transition-state theory on r2SCAN+rVV10 predicts that the reaction Zr(NMe2)4 → C8H23N4Zr* + H* (by C-H scission; Zr(NMe2)4 = tetrakis(dimethylamido)zirconium) at a full inhibitor layer of acetic acid (bound by AcOH → C2H3O2* + ½ H2; 7.4 per nm²), less one molecule per cell, on bare tungsten(110) (A = 1.48 nm², P = 10 Pa) (remark: not checked against measurements; a product has no bond to the surface, and might desorb; an unconfirmed saddle; with estimated vibrations) has a log10 of the back-reaction rate constant in s⁻¹ at 250 °C of 3.7.